r2SCAN+rVV10 run on K₂NiSe₂ in Immm, No. 71 finished: electrons per atom (filled shells, K 3p) = 6.0, band centre from the valence band top (filled shells, K 3p) = -14.42 eV, electrons per atom (filled shells, Ni 3d) = 8.8, band centre from the valence band top (filled shells, Ni 3d) = -1.20 eV, electrons per atom (filled shells, Se 4p) = 5.0, band centre from the valence band top (filled shells, Se 4p) = -2.74 eV
r2SCAN run on YMn₄S₈ in R3̄m, No. 166 finished: formation energy = -1.1 eV per atom